TlIO3 [R3m]
functional: r2SCAN meta-GGA
remark: without LO-TO splitting
highest-frequency Γ mode without LO–TO splitting: 748 1/cm

Al₄Ga₂N₃P₃ [#8]
functional: PBE0
theoretical electronic band gap: 1.74 eV

TlNO₃ [#160], lattice fixed to that of KNO₃
functional: LC-ωPBE
theoretical electronic band gap: 8.83 eV

ZnHOF [#160], initial symmetry: Cm (No. 8)
functional: GW (G₀W₀@r2SCAN)
theoretical electronic band gap: 6.19 eV
measured: ZnHOF (Pna21): optical gap 3.6 eV (298 K, direct transition assumed, UV-Vis Tauc plot)

ScAu2Al [Fm-3m]
functional: DFT (PBEsol)
remark: doubtful: two programs disagree under PBEsol
room-temperature resistivity: 38.1 μΩ cm

ScNa₂SbTe₄ [#10]
functional: WC
theoretical electronic band gap: 0.96 eV

InHf₃N [#221], lattice fixed to that of Ti₃InN
functional: r2SCAN meta-GGA
mean distance to the closest neighbouring atom: 2.267 angstrom
mean Hf-site bond distance (CN = 2): 2.094 angstrom

GaIn₅As₃PSb₂ [#1], -1.2% (010) biaxial strain
functional: r2SCAN+D3(BJ)-ATM
cell volume per atom: 28.4 Å³ per atom

ordered Mg₀.₇₅Zn₀.₂₅O [#65]
functional: MACE-MPA-0 (machine-learned potential)
cell volume per atom: 9.8 Å³ per atom

SnGe₂SiO₈ [#81]
functional: DFT (PBEsol)
formation energy per atom: -1.86 eV atom⁻¹

Hg₂Cd₃MgTe₆ [#156], under uniaxial strain of +3.6% in the [11̄00] direction
functional: MACE-MPA-0 (machine-learned potential)
remark: without LO-TO splitting
highest-frequency Γ mode without LO–TO splitting: 234 1/cm

AlZnNiLa [#160]
functional: DFT-LDA
cell volume per atom: 18.8 Å³ per atom

WHfSi [#46]
functional: PET-OMat-S (machine-learned potential)
formation energy per atom: -0.40 eV atom⁻¹

rock-salt CsF [#225], +2.25% (001) biaxial strain
functional: r2SCAN+SOC
electron effective mass m*: 0.42 m_0

HfZn [Pm-3m]
functional: HSE06 hybrid DFT
cell volume per atom: 18.0 Å³ per atom

HfSi₂GeS₈ [#35]
functional: HSE06 hybrid DFT
formation energy per atom: -0.51 eV atom⁻¹